Calculated properties

the reaction CH2CH(C)O* → CHCH(C)O* + H* on Mo(111) / r2SCAN+rVV10//rev-vdW-DF2 (remark: the same calculation in rev-vdW-DF2 missed its lab check) / activation energy (E_a) relative to the adsorbed reactant state 0.70 eV
the reaction CH3NCH* → CH3N* + CH* on Al-terminated θ-CuAl2(001) / optB88-vdW//rev-vdW-DF2 (remark: the same calculation in rev-vdW-DF2 missed its lab check) / activation energy (E_a) relative to the adsorbed reactant state 1.01 eV
the reaction cyclo[C(O)CH2CH2CHCHCH2CH2CH]* → cyclo[C(O)CH2CHCHCHCH2CH2CH]* + H* on Cu(111) / rev-vdW-DF2 (remark: this method missed its lab check) / activation energy (E_a) relative to the adsorbed reactant state 1.00 eV
CH3NCNCH2* dissociation to CH3NCN* + CH2* on CoSi2(111)-Si / RPBE//rev-vdW-DF2 / activation energy (E_a) relative to the adsorbed reactant state 1.05 eV
the reaction Zn(C2H5)* → Zn* + C2H5* on Ru(0001) / r2SCAN+rVV10//rev-vdW-DF2 (remark: the same calculation in rev-vdW-DF2 missed its lab check) / activation energy (E_a) relative to the adsorbed reactant state 0.25 eV
the reaction Zn(hfac)* → Zn* + hfac* on Ir(111), hfac: hexafluoroacetylacetonate / optB88-vdW//rev-vdW-DF2 (remark: the same calculation in rev-vdW-DF2 missed its lab check) / activation energy (E_a) relative to the adsorbed reactant state 0.52 eV
elementary step *SiO → *O + *Si on Rh(111) / rev-vdW-DF2 (remark: this method missed its lab check) / activation energy (E_a) relative to the adsorbed reactant state 1.03 eV / transition-state energy referenced to the vapor-phase reactant -1.86 eV
reaction cyclo[CH(Si)CHCHCHCH]* → (Cp)* + Si* on Si-terminated tetragonal MoSi2(112) / rev-vdW-DF2 (remark: this method missed its lab check) / activation energy (E_a) relative to the adsorbed reactant state 0.45 eV
AlF2_ads → AlF_ads + F_ads on aluminum-terminated Al3Ta(110) / optB88-vdW//rev-vdW-DF2 (remark: the same calculation in rev-vdW-DF2 missed its lab check; the top lies below the separated reactants or products) / activation energy (E_a) relative to the adsorbed reactant state 0.68 eV
SiCl2CH2CHCH2 dissociation into CH2CHCH2 and SiCl2 on the Ni-terminated (100) surface of δ-Ni2Si (lattice axes b < a < c) / rev-vdW-DF2 (remark: this method missed its lab check) / activation energy (E_a) relative to the adsorbed reactant state 0.93 eV
NH* → H* + N* on Si-terminated TiSi2(111) in the C54 structure / RPBE//rev-vdW-DF2 / activation energy (E_a) relative to the adsorbed reactant state 1.27 eV
decomposition of chemisorbed or physisorbed CNC(CH3)NC to surface-bound CNC(CH2)NC and H on Co/Si-terminated CoSi(100) / RPBE//rev-vdW-DF2 / activation energy (E_a) relative to the adsorbed reactant state 1.49 eV
Al–Cl bond cleavage in Al(CH3CH(CH2)CH3)3Cl* to give Al(CH3CH(CH2)CH3)3* and Cl* on the Al-terminated (110) surface of Al3Ti / optB88-vdW//rev-vdW-DF2 (remark: the same calculation in rev-vdW-DF2 missed its lab check; only an estimate, as no saddle converged) / activation energy (E_a) relative to the adsorbed reactant state 0.48 eV
reaction Ti(N(CH3)2)(NH3)(Cp)* → Ti(N(CH3)2)(NH2)(Cp)* + H* on N/Ti-terminated TiN(100) / r2SCAN+rVV10//rev-vdW-DF2 (remark: the same calculation in rev-vdW-DF2 missed its lab check) / activation energy (E_a) relative to the adsorbed reactant state 0.34 eV
SiH3Br(ads) → SiH2Br(ads) + H(ads) on the W(110) surface / r2SCAN+rVV10//rev-vdW-DF2 (remark: the same calculation in rev-vdW-DF2 missed its lab check; it probably has a faster way to split) / activation energy (E_a) relative to the adsorbed reactant state 0.02 eV / transition-state energy referenced to the vapor-phase reactant -3.23 eV
reaction Ru(acac)2* → Ru(CH3C(O)CC(CH3)O)(acac)* + H* on Al-terminated RuAl(100), acac: acetylacetonate / optB88-vdW//rev-vdW-DF2 (remark: the same calculation in rev-vdW-DF2 missed its lab check; the barrier may be too low, as DFT didn't follow the whole path) / activation energy (E_a) relative to the adsorbed reactant state 2.06 eV